Calculated properties

compound & space group & system & functional & result \\
\hline
2H-tantalum disulfide & P6$_{3}$/mmc, no. 194 & ultrathin sheet, 2 layers & r²SCAN+rVV10 & density of states N(E) averaged over approximately E$_{F}$ ± 0.2 eV 0.755 states/eV per atom \\
Ir2 Ni1 & - & (0001) slab, about 13 Å thick ({111} on the underlying cubic axes), with Rh for the outermost Ir & PBE & density of states N(E) averaged over approximately E$_{F}$ ± 0.2 eV 1.452 states/eV per atom; spin polarisation in the vicinity of the Fermi level -21.80 %; maximum atom-resolved spin moment 0.633 Bohr magnetons \\